## α-cristobalite SiO<sub>2</sub>(101) slab with 4.9 single Si–OH groups per square nanometer of surface, reaction O-Sn(iPr)(NMe2)2* + H2O → O-Sn(iPr)(NMe2)(OH)* + HNMe2 (co-reactant's ligand exchange; following O-H* + Sn(iPr)(NMe2)3 → O-Sn(iPr)(NMe2)2* + HNMe2; the grafted Sn is bonded to one O of the surface), 1.63 nm² cell
r²SCAN+rVV10 results
remark: this method missed its lab check on barriers
activation energy from the adsorbed state: 0.08 eV
transition-state energy relative to the separated reactants: -0.63 eV
E<sub>a</sub>,rev (from adsorbed products): 0.24 eV
largest energy rise from any state to any later state along the reaction coordinate, including product desorption: 0.74 eV